First-principles data

formula  case  method  remark  energy difference from the polar Pca2_1 film, E − E_film(Pca2_1) [meV per formula unit]
antipolar orthorhombic (Pbca) Hf0.5Zr0.5O2 with Ba on 3.12% of the cation sites and compensating vacancies on 1.56% of the O sites  clamped to the polar phase's (111) plane at +1% biaxial strain, in its own lowest orientation, one quasi-random Zr16Hf15BaO63 cell  LDA  not checked against measurements  -8.9
HfO2:Y (6.25 cat%) in the monoclinic P21/c phase with compensating V_O on 1.56% of sites  epitaxial constraint: polar phase (001), biaxial strain 0%, orientation of lowest energy for this phase, 1 SQS, Hf30Y2O63  LDA  not checked against measurements  -32.5
tetragonal (P42/nmc) ZrO2 with Ga on 6.25% of the cation sites and compensating vacancies on 1.56% of the O sites  clamped to the polar phase's (111) plane at +2% biaxial strain, in its own lowest orientation, one quasi-random Zr30Ga2O63 cell  LDA  the same calculation in r2SCAN+rVV10 missed its lab check; the tetragonal cell is distorted, and is tetragonal only on average  -8.7
polar Pca2₁ phase of HfO2 with 12.5 cat.% Al and compensating vacancies on 3.12% of O sites  epitaxial constraint: polar phase (111), biaxial strain -2%, orientation of lowest energy for this phase, 1 SQS, Hf28Al4O62  r²SCAN  not checked against measurements; a more distorted form of the stress-free polar phase is lower  0.0